DFT results

2H-niobium(IV) sulfide, iridium at the niobium position, substituted fraction x = 1/8 / HSEsol (remark: doubtful: the cells may differ in a second way, such as a distortion that only some of them made, so their differences needn't come from the stated change) / density of states within about 0.4 eV of the Fermi level 0.280 states/eV per atom
LaPt$_2$Al$_3$ (P6/mmm), neutral platinum on the aluminum site, 36-site supercell / DFT-HSE06 / density of states within about 0.4 eV of the Fermi level 0.438 states/eV per atom
Ca$_2$Zn$_7$Al (P-4m2) / DFT-r2SCAN / density of states within about 0.4 eV of the Fermi level 0.422 states/eV per atom
LaPtAs (P6$_3$/mmc), aluminum at the arsenic position, substituted fraction x = 1/12 / DFT-r2SCAN / density of states within about 0.4 eV of the Fermi level 0.308 states/eV per atom
CaMg$_{26}$Sc$_{18}$Ru$_9$ (P4/mmm) / DFT-PBEsol / density of states within about 0.4 eV of the Fermi level 0.471 states/eV per atom
Sr$_4$Cu$_3$Ga (Pmm2), neutral strontium monovacancy (next to 6 Cu, 1 Ga and 6 Sr), 32-site supercell / DFT-PBEsol / density of states within about 0.4 eV of the Fermi level 0.651 states/eV per atom
Sc$_5$AsTe$_5$ (C2/m) / HISS / density of states within about 0.4 eV of the Fermi level 0.299 states/eV per atom
MnFeSi$_2$ (P4/mmm), cobalt at the iron position, substituted fraction x = 1/8 / DFT-r2SCAN / density of states within about 0.4 eV of the Fermi level 0.669 states/eV per atom
La$_2$Pd$_3$CuAl$_4$ (P-4m2) / DFT-PBEsol / density of states within about 0.4 eV of the Fermi level 0.730 states/eV per atom
Pt9Pd2Au (P4/mmm), neutral Pd-on-Pt antisite (site 1 of 4), 24-atom cell / DFT-r2SCAN / density of states within about 0.4 eV of the Fermi level 1.400 states/eV per atom
ordered Zr$_{0.25}$Ti$_{0.75}$PtSi (Pm) / DFT-PBEsol / density of states within about 0.4 eV of the Fermi level 0.409 states/eV per atom
CrCu$_7$ (Fm-3m), lithium at the copper position (next to 2 Cr and 10 Cu), substituted fraction x = 1/28 / DFT-r2SCAN / density of states within about 0.4 eV of the Fermi level 0.319 states/eV per atom / spin polarisation near the Fermi level -9.07 % / net spin moment of the cell 16.91 μB / largest spin moment on one atom 3.601 μB
Sc2Ti2BiSb (I4mm), Sn substituting for Sb, 1 in 5 / DFT-PBEsol / density of states within about 0.4 eV of the Fermi level 1.137 states/eV per atom
Nb2VN3 (R32), neutral V vacancy, 24-atom cell / DFT-r2SCAN / density of states within about 0.4 eV of the Fermi level 0.253 states/eV per atom
MgV$_4$GaC$_2$ (P-6m2), neutral carbon monovacancy, 32-site supercell / DFT (LDA) / density of states within about 0.4 eV of the Fermi level 0.769 states/eV per atom
Ba$_2$HfMoO$_6$ (Fm-3m) / mBEEF / density of states within about 0.4 eV of the Fermi level 0.281 states/eV per atom / spin polarisation near the Fermi level 99.79 % / largest spin moment on one atom 1.658 μB
MgCu$_4$Bi (F-43m), cadmium at the bismuth position, substituted fraction x = 1/4 / SG4 / density of states within about 0.4 eV of the Fermi level 0.239 states/eV per atom
CaMgAg$_6$ (Pmm2), lead at the silver position (site 3 of 4), substituted fraction x = 1/24 / DFT-HSE06 / density of states within about 0.4 eV of the Fermi level 0.235 states/eV per atom
MnFe5Pd2 (Pmmm) / DFT-PBEsol / density of states within about 0.4 eV of the Fermi level 0.962 states/eV per atom / spin polarisation near the Fermi level -33.63 % / largest spin moment on one atom 3.360 μB
Fe$_2$CoNi$_3$ (Cmmm) / DFT-PBEsol / density of states within about 0.4 eV of the Fermi level 0.829 states/eV per atom / spin polarisation near the Fermi level -48.81 % / largest spin moment on one atom 2.693 μB
Pt3In4 (R-3m), neutral In-on-Pt antisite (next to 6 In and 2 Pt), 28-atom cell / MGGAC / density of states within about 0.4 eV of the Fermi level 0.395 states/eV per atom
Ti$_5$Rh$_4$Pd (P4/mmm), scandium at the titanium position (site 1 of 3), substituted fraction x = 1/20 / DFT-r2SCAN / density of states within about 0.4 eV of the Fermi level 1.069 states/eV per atom
ordered In$_{2.5}$Al$_{0.5}$N$_2$As (P3m1), neutral nitrogen monovacancy (site 1 of 4), 36-site supercell / DFT-HSE06 / density of states within about 0.4 eV of the Fermi level 0.157 states/eV per atom
Ta$_4$Pt$_5$Zn (P4/mmm), palladium at the platinum position (site 1 of 3), 20% Pd doping / vdW-DF2 / density of states within about 0.4 eV of the Fermi level 0.557 states/eV per atom